DFT results

Within vdW-DF-cx, Mn2 Ni1 Pt1 (Pmmm) is found to have a magnetic moment per atom of 2.2 μB per atom.
Co1 Fe7 (P-6m2) was studied in PBEsol, where its magnetic moment per atom equals 0.1 μB per atom.
Within PBE, Mn1 Nb1 P2 (P-3m1) is found to have a magnetic moment per atom of 0.5 μB per atom.
Within PBE+U, Mg3Mn3CrO8 (C2/m) is found to have a magnetic moment per atom of 0.1 μB per atom.
Co2RuSi (Fm-3m) was studied in PBE, where its magnetic moment per atom equals 1.0 μB per atom.
Within PBE, B10 Ca5 Ni14 (Fmmm) is found to have a magnetic moment per atom of 0.0 μB per atom.
Within r²SCAN, O8 Os1 Sb2 Ta1 (I-4) is found to have a magnetic moment per atom of 0.1 μB per atom.
Ca3 Mn1 O4 (Pm-3m) was studied in PBEsol, where its magnetic moment per atom equals 0.0 μB per atom.
Mn1 S4 Ti1 (P21/c) was studied in WC, where its magnetic moment per atom equals 0.3 μB per atom.
Co1 Fe2 Ni1 Pd2 (Amm2) (+3% strain applied along the [010] axis) was studied in PBEsol, where its magnetic moment per atom equals 1.5 μB per atom.
BiFeO3 (Pm-3m) was studied in LAK, where its magnetic moment per atom equals 1.0 μB per atom. Experiment gives BiFeO3 (perovskite) a saturation moment per atom of 0.01 μB (in a saturating field, 5 K, weak ferromagnetism of canted antiferromagnet, epitaxial film, SQUID magnetometry).
Within PBEsol, Ru3CoNi8 (Pmmm) (remark: doubtful) is found to have a magnetic moment per atom of 0.2 μB per atom.